Computed values

At the DFT (PBE) level, CN2Ti3 (Immm, #71) shows a lattice constant a of 3.021 Å, a lattice constant b of 4.267 Å, a lattice constant c of 9.087 Å, a density of 5.206 g/cm³, a mean distance to the nearest neighbour of 2.128 Å and a shortest distance between two atoms of 2.123 Å.
At the DFT (PBEsol) level, Co2FeNi5 (Pm, #6) shows a mean distance from Ni to its 12 nearest neighbours of 2.455 Å.
According to SevenNet-0 (machine-learned potential), HfNbO8Ti2 (C222, #21) has a formation energy of -3.03 eV per atom.
According to DFT (PBEsol), ordered W0.5Mo0.5S0.5Te1.5 (Pmc2_1, #26) has a calculated smallest direct gap of 0.808 eV.
At the DFT (PBE) level, ordered CdS0.5Te0.5 (R3m, #160) shows a formation energy of -0.50 eV per atom.
At the optB88-vdW level, BaIrAgIn2 (I4mm) shows a density of states within about 0.4 eV of the Fermi level of 0.597 states/eV per atom.
According to DFT (PBE), the ordered GaP0.25As0.75 (010) surface (Cm, #8) (film thickness 10.1 Å) has a mean distance to the nearest neighbour of 2.421 Å, a distance between the film's outermost nuclei of 8.614 Å and a shortest distance between two atoms of 2.347 Å.
According to DFT (LDA), TiBr3Cl (C2) (remark: doubtful) has a mean electron effective mass of 2.68 electron masses.
At the DFT (PBE) level, the Se_P defect (next to 3 Ag and 6 Ca) in Ag3BiCa3P2 (P3, #143) (substituted fraction x = 1/6) shows a lattice constant a of 7.385 Å, a lattice constant c of 4.364 Å, a mean distance from the doped site to its 9 nearest neighbours of 3.081 Å and a change in volume per atom of 2.255 %.
At the WC level, PtSn4 (Ccce, #68) shows a density of states within about 0.2 eV of the Fermi level of 0.340 states/eV per atom.
According to DFT (PBE), the Ag3In (100) surface (C2/m, #12) (film thickness 10.1 Å) has a surface energy of 0.54 J/m².
According to DFT (PBEsol), the B2CrFe (010) surface (Pmc2_1, #26) (film thickness 8.1 Å) has a work function of 4.61 eV.